Calculated properties

## Pd7GaAs2 (palladium gallium arsenide) (space group I4/mmm), (100) surface plane, 3.9 Å thick
r²SCAN+SOC results
E_vac − E_F: 4.74 eV

## Hf4SbAs2P (space group P-6m2), substitutional Pb impurity at the Sb site, 1/4 substitution
r2SCAN results
remark: doubtful
energy of substitution: 1.27 eV